DFT results

Rh2CuIn (P4/mmm); r2SCAN; permittivity at 633 nm (ε1): -1.9; permittivity at 633 nm (ε2): 20